Simulation summary

According to PBEsol, Nb-site Sc in Co2Nb (#227) (1 in 8) (remark: doubtful) has a net μ_spin per cell of 3.252 Bohr magnetons and a largest local magnetic moment (spin contribution) of 0.221 Bohr magnetons.
According to r²SCAN, Nb-site Mg in rhombohedral perovskite KNbO3 (25% Mg) has a net μ_spin per cell of 3 Bohr magnetons and a largest local magnetic moment (spin contribution) of 0.704 Bohr magnetons.